DFT results

[r2SCAN meta-GGA] Ge7 O16 Ti1 in P2/m, #10: formation energy per atom = -2.0 eV/atom
[r2SCAN meta-GGA] Ir1 Mg1 Rh1 S4 in Imma, #74: formation energy per atom = -0.9 eV/atom
[r²SCAN+rVV10] Cu1 Nb1 Rb2 Te4 in Fddd, #70: formation energy per atom = -0.8 eV/atom
[r²SCAN+U] K2 Mg1 O7 V2 in P-421m, #113: formation energy per atom = -2.6 eV/atom
[DFT-LDA] Mo2 Tc1 U8 V1 in Pmmm, #47: formation energy per atom = 0.0 eV/atom
[r²SCAN+rVV10] La4 Si3 in I-43d, #220: formation energy per atom = -0.8 eV/atom
[r2SCAN meta-GGA] Lu2CrTh3O12 in Cmmm: formation energy per atom = -3.6 eV/atom
[r2SCAN meta-GGA] Co1 Fe2 Pt1 in P4/mmm, #123: formation energy per atom = -0.2 eV/atom
[HSE06 hybrid DFT] Ag1 O2 Y1 in R-3m, #166: formation energy per atom = -2.4 eV/atom
[r²SCAN+rVV10] B1 Br3 Mo8 S16 in R32, #155: formation energy per atom = -0.9 eV/atom
[r2SCAN meta-GGA] ZnPd2S3 in I-4m2: formation energy per atom = -0.6 eV/atom
[r²SCAN+rVV10] PdSeS in P212121: formation energy per atom = -0.3 eV/atom
[r2SCAN meta-GGA] Ga1 Mn1 Pt1 in F-43m, #216: formation energy per atom = -0.5 eV/atom
[r2SCAN meta-GGA] Be1 Ge1 H1 Tb1 in P4/nmm, #129: formation energy per atom = -0.6 eV/atom
[r²SCAN+rVV10] Ca1 Sn4 Te5 in Cmmm, #65: formation energy per atom = -0.6 eV/atom
[r²SCAN+U] In3 O4 V1 in P63, #173: formation energy per atom = -1.6 eV/atom